{"compound": "monoclinic Ag₃In₃Te₅Se", "space_group": "Cm", "method": "HSE06", "calculated band gap Eg [eV]": 0.00}
{"compound": "monoclinic Pt₃GeSi₂", "space_group": "Cm", "system": "at the lattice parameters of Pt₃PdSi₂", "method": "vdW-DF3-opt2", "DOS near EF (about ±0.2 eV) [states/eV per atom]": 0.371}
{"compound": "IrPt4", "space_group": "I4/m", "system": "+1% uniaxial strain along [110]", "method": "PBEsol", "lowest zone-center optical phonon frequency (negative if imaginary) [cm-1]": 100.7}
{"compound": "orthorhombic Ni₂AuCu", "space_group": "Cmmm", "method": "HSE06", "calculated band gap Eg [eV]": 0.00}
{"compound": "tetragonal CuZnSn₂Sb₄", "space_group": "I-4", "system": "under 4.5 GPa pressure", "method": "r2SCAN", "calculated band gap Eg [eV]": 0.00}
{"compound": "trigonal BaSr₂HfSn₂O₉", "space_group": "P3m1", "method": "PBEsol", "remark": "without LO-TO splitting", "maximum zone-center phonon frequency (no LO-TO splitting) [cm-1]": 817}
{"compound": "tetragonal CsCaP", "space_group": "P4/nmm", "system": "(001) in-plane biaxial strain of -1%", "method": "r2SCAN", "lowest zone-center optical phonon frequency (negative if imaginary) [cm-1]": 51.17, "direction-averaged optical dielectric constant": 5.238, "static refractive index n(0) averaged over directions": 2.289, "linear birefringence (e-ray index minus o-ray index)": -0.038}
{"compound": "cubic TiPtZnIn", "space_group": "F-43m", "method": "HSE06", "atomic volume [Å³/atom]": 16.5}